Simulation summary

- Ta4Nb2O15 (space group Cm): r2SCAN meta-GGA average distance from Ta to its 5 nearest neighbors 1.979 Å, average distance from Nb to its 5 nearest neighbors 1.978 Å
- TaNbV₂O₁₀ (space group Pm): DFT (PBE) average distance from Ta to its 5 nearest neighbors 1.948 Å, average distance from Nb to its 5 nearest neighbors 1.950 Å
- Ta₂NbVO₁₀ (space group Pm): DFT (PBEsol) average distance from Ta to its 5 nearest neighbors 1.926 Å
- Ta2NbW3C5 (space group P1): DFT (PBEsol) average distance from Ta to its 5 nearest neighbors 2.180 Å
- TaVNb₂Se₁₀ (space group Pm): DFT (PBEsol) average distance from Ta to its 5 nearest neighbors 2.474 Å, average distance from V to its 5 nearest neighbors 2.363 Å
- Al₂TaNbO₈ (space group Cm): r2SCAN meta-GGA average distance from Ta to its 5 nearest neighbors 1.945 Å, average distance from Nb to its 5 nearest neighbors 1.946 Å
- TaVNb₂O₁₀ (space group Pm): DFT (PBEsol) average distance from Ta to its 5 nearest neighbors 1.925 Å, average distance from V to its 5 nearest neighbors 1.817 Å